DFT results

| Formula | Symmetry | Functional | Arithmetic mean of the Voigt and Reuss shear moduli [GPa] | E_Hill [GPa] | Poisson's ratio νH in the Hill approximation | vL (polycrystal) [km s⁻¹] | vt (polycrystal) [km s⁻¹] | ΘD (elastic) [K] |
|---|---|---|---|---|---|---|---|---|
| Co4Pd | Immm | EAM (force field) | 54.82 | 148.9 | 0.358 | 5.128 | 2.411 | 352.4 |